At the HSE06 hybrid DFT level, FeV2(PO4)3 (space group P-1) shows a sizes of the largest moments within atomic spheres (Fe) of 3.57 μB and a sizes of the largest moments within atomic spheres (V) of 1.51 μB.
According to r2SCAN+rVV10, ordered Sn0.75Ge0.25Se (space group P2/c, No. 13) has a volume of 26.1 Å³/atom.